With isotropic Eliashberg theory in PBEsol, we obtain for CaPdBi [F-43m] an isotropic Eliashberg Tc of 0.4 K.